Simulation summary

Calculations on TiTa$_{5}$Al$_{2}$C$_{4}$ (titanium tantalum aluminum carbide) in P3m1 with r2SCAN meta-GGA (remark: doubtful: it includes the strain energy of another functional's geometry) yield a formation energy from the elements of -0.72 eV atom⁻¹. Calculations on Li6S2ClI in P4/mmm with PBE+D3(BJ) yield a formation energy from the elements of -1.51 eV atom⁻¹. Calculations on ZrSnSi$_{2}$O$_{8}$ in Immm with revTPSS (remark: doubtful: it includes the strain energy of another functional's geometry) yield a formation energy from the elements of -2.50 eV atom⁻¹. Calculations on Sr$_{2}$Ti$_{2}$Bi$_{2}$OF$_{2}$ in I4/mmm with LAK (remark: doubtful: it includes the strain energy of another functional's geometry) yield a formation energy from the elements of -2.29 eV atom⁻¹. Calculations on InBN$_{2}$ in P3m1 with DFT (PBEsol) yield a formation energy from the elements of 0.02 eV atom⁻¹. Calculations on NbW intermetallic in P3m1 with r2SCAN meta-GGA yield a formation energy from the elements of 0.38 eV atom⁻¹. With DFT-LDA, we obtain for Ge$_{5}$S$_{3}$Se$_{7}$ in P3m1 a formation energy from the elements of -0.19 eV atom⁻¹. With DFT (PBEsol), we obtain for Na$_{2}$TaNbO$_{6}$ (sodium tantalum niobium oxide) in R$\bar{3}$ (remark: doubtful: it includes the strain energy of another functional's geometry) a formation energy from the elements of -2.62 eV atom⁻¹. With DFT-LDA, we obtain for TaMoSe$_{4}$ (tantalum molybdenum selenide) in P$\bar{6}$m2 (remark: doubtful: it includes the strain energy of another functional's geometry) a formation energy from the elements of -0.76 eV atom⁻¹. Calculations on Al4PAs2Sb in Pm with DFT (PBEsol) yield a formation energy from the elements of -0.36 eV atom⁻¹. With MACE-MPA-0 (machine-learned potential), we obtain for Ga$_{2}$AlSbN$_{2}$As$_{2}$ in P3m1 a formation energy from the elements of -0.13 eV atom⁻¹. With DFT (PBEsol), we obtain for MgCdZnTe$_{3}$ (magnesium cadmium zinc telluride) in P3m1 a formation energy from the elements of -0.38 eV atom⁻¹. With RPBE, we obtain for HfZrCrN$_{3}$ (hafnium zirconium chromium nitride) in P3m1 a formation energy from the elements of -1.13 eV atom⁻¹. With r2SCAN meta-GGA, we obtain for Ti2Si3C3Sn2 in R3m a formation energy from the elements of 0.28 eV atom⁻¹. With DFT (PBEsol), we obtain for Pb$_{2}$SbNbO$_{6}$ in Amm2 a formation energy from the elements of -1.71 eV atom⁻¹. With r2SCAN meta-GGA, we obtain for LiZrTa intermetallic in P6$_{3}$/mmc a formation energy from the elements of 0.40 eV atom⁻¹. With vdW-DF-cx, we obtain for AuBiF4 in Cmmm (remark: doubtful: it includes the strain energy of another functional's geometry) a formation energy from the elements of -1.51 eV atom⁻¹. With DFT (PBE), we obtain for NbWB$_{2}$ (niobium tungsten boride) in Amm2 (remark: doubtful: it includes the strain energy of another functional's geometry) a formation energy from the elements of -0.63 eV atom⁻¹. With DFT-LDA, we obtain for Cu2TiPd in P4/mmm (remark: doubtful: it includes the strain energy of another functional's geometry) a formation energy from the elements of -0.09 eV atom⁻¹. Calculations on CsTlTiBr6 in P3m1 with DFT (PBE) yield a formation energy from the elements of -1.43 eV atom⁻¹. Calculations on ZrMoPd$_{6}$ intermetallic in Pmm2 with SevenNet-l3i5 (machine-learned potential) yield a formation energy from the elements of -0.40 eV atom⁻¹. With WC, we obtain for Ir$_{2}$PtCuAl$_{8}$ intermetallic in C222 (remark: doubtful: it includes the strain energy of another functional's geometry) a formation energy from the elements of -0.53 eV atom⁻¹. With DFT-LDA, we obtain for KBaZrNbO$_{6}$ in F$\bar{4}$3m (remark: doubtful: it includes the strain energy of another functional's geometry) a formation energy from the elements of -3.29 eV atom⁻¹. Calculations on Ge$_{4}$Sb$_{3}$Br$_{3}$ in P2$_{1}$/m with r2SCAN meta-GGA (remark: doubtful: it includes the strain energy of another functional's geometry) yield a formation energy from the elements of -0.07 eV atom⁻¹. Calculations on CdZn$_{4}$S$_{5}$ (cadmium zinc sulfide) in I$\bar{4}$m2 with PET-OMAD-S (machine-learned potential) yield a formation energy from the elements of -0.78 eV atom⁻¹. Calculations on TaWC$_{2}$ (tantalum tungsten carbide) in R$\bar{3}$m with LAK (remark: doubtful: it includes the strain energy of another functional's geometry) yield a formation energy from the elements of -0.14 eV atom⁻¹. Calculations on AuCuIn intermetallic in P6$_{3}$/mmc with DFT-LDA (remark: doubtful: it includes the strain energy of another functional's geometry) yield a formation energy from the elements of -0.02 eV atom⁻¹. Calculations on HfTaSSe$_{3}$ in P3m1 with r2SCAN meta-GGA (remark: doubtful: it includes the strain energy of another functional's geometry) yield a formation energy from the elements of -1.23 eV atom⁻¹. Calculations on SnGeSi$_{4}$ in Cm with r2SCAN meta-GGA yield a formation energy from the elements of 0.18 eV atom⁻¹. With DFT (PBEsol), we obtain for WAs in P63mc a formation energy from the elements of 0.43 eV atom⁻¹. Calculations on LiNiAl$_{2}$ intermetallic in Fm$\bar{3}$m with DFT (PBE) yield a formation energy from the elements of -0.46 eV atom⁻¹. Calculations on In$_{3}$GaO$_{6}$ (indium gallium oxide) in R3 with r2SCAN meta-GGA (remark: doubtful: it includes the strain energy of another functional's geometry) yield a formation energy from the elements of -1.90 eV atom⁻¹.